Calculated properties

Within HSE06 + transition-state theory with r²SCAN prefactors, H interstitial in 3:1:2 (In:W:Zn) amorphous In-W-Zn oxide (sample #5, 155 atoms) (remark: a learned potential made the glass; the activation energy is too high, to judge by measurements on In-Ga-Zn oxides) is found to have a base-10 logarithm of the defect diffusivity in cm²/s at 100 °C, Fermi energy at the conduction band edge, with trapping at charge -1 of -28.9, a base-10 logarithm of the defect diffusivity in cm²/s at 200 °C, Fermi energy at the conduction band edge, with trapping at charge -1 of -23.1, a base-10 logarithm of the defect diffusivity in cm²/s at 300 °C, Fermi energy at the conduction band edge, with trapping at charge -1 of -19.2 and a base-10 logarithm of the defect diffusivity in cm²/s at 400 °C, Fermi energy at the conduction band edge, with trapping at charge -1 of -16.5.

interstitial H in amorphous In-Al-Zn oxide (In:Al:Zn = 3:1:2) (154-atom sample no. 5) was studied in DD-PBE0 + transition-state theory with r²SCAN prefactors (remark: a learned potential made the glass; the activation energy is too high, to judge by measurements on In-Ga-Zn oxides), where its log10 of the defect diffusion coefficient in cm²/s for charge state +1 at 100 °C equals -17.5, its log10 of the defect diffusion coefficient in cm²/s for charge state +1 at 200 °C equals -14.2, its log10 of the defect diffusion coefficient in cm²/s for charge state +1 at 300 °C equals -12.1 and its log10 of the defect diffusion coefficient in cm²/s for charge state +1 at 400 °C equals -10.5.